Computed values

Within PBEsol, PtSnZr2 (Amm2) (1/1 superlattice) is found to have a bulk modulus K of 133 GPa. Within MACE-MPA-0 (machine-learned potential), PdRhAl4 (P4/nmm) (2 + 2 superlattice) is found to have a bulk modulus K of 110 GPa.